First-principles data

| compound | system | theory | remark | computed shift in bandgap energy from the undoped to the doped crystal (host-like band edges) [eV] |
|---|---|---|---|---|
| Ge (Fd-3m) with Si on 0.781% of the Ge sites (3.4×10²⁰ cm⁻³) | periodic array of neutral dopants, at the undoped r2SCAN lattice, no spin-orbit coupling, conduction band edge taken at L | HSE06 on r²SCAN geometries | this method missed its lab check; the band edge that is followed isn't the host's outermost in this method | 0.006 |
| InGaZnO4 (R3m) with Tl on 25% of the In sites (3.1×10²¹ cm⁻³) | crystal with Ga and Zn in separate layers, periodic array of neutral dopants, at the undoped r2SCAN lattice, no spin-orbit coupling | HSE06 on r²SCAN geometries | this method missed its lab check | -0.284 |
| In2O3:F (Ia-3, [F] = 9.5×10²⁰ cm⁻³, 2.08% of O sites) | periodic neutral impurities, r2SCAN lattice of the undoped host, spin-orbit coupling neglected | DFT (r2SCAN) | the same calculation in HSE06 missed its lab check | -0.050 |
| F-43m InP host with carbon incorporated at 3.12% of the indium lattice positions (6.1×10²⁰ cm⁻³) | periodic array of neutral dopants, at the undoped r2SCAN+rVV10 lattice, site symmetry 3m, no spin-orbit coupling | TASK on r²SCAN geometries | not checked against measurements; another form is close in energy, and other methods may prefer it; other states lie between the host-like edges | -0.442 |
| 3C-SiC (F-43m) with As on 0.926% of the C sites (4.5×10²⁰ cm⁻³) | periodic array of neutral dopants, at the undoped r2SCAN lattice, no spin-orbit coupling | LAK on r²SCAN geometries | the same calculation in HSE06 missed its lab check | -0.066 |
| In2O3 (Ia-3) with Lu on 6.25% of the In sites (1.9×10²¹ cm⁻³) | periodic array of neutral dopants, site beside 6 O, at the undoped r2SCAN lattice, site symmetry 2, no spin-orbit coupling | HSE06 on r²SCAN geometries | this method missed its lab check; another form is close in energy, and other methods may prefer it | 0.194 |
| Fd-3m Ge_(1−x)Sb_x with x = 0.781% (3.4×10²⁰ substitutional Sb atoms per cm³) | neutral dopants on a regular lattice, r2SCAN cell of the dopant-free crystal, SOC off, L valley used for the CBM | LAK on r²SCAN geometries | the same calculation in HSE06 missed its lab check | -0.008 |
| Fd-3m Si_(1−x)Ge_x with x = 1.56% (7.7×10²⁰ substitutional Ge atoms per cm³) | periodic neutral impurities, r2SCAN lattice of the undoped host, spin-orbit coupling neglected | DFT (r2SCAN) | the same calculation in HSE06 missed its lab check | -0.005 |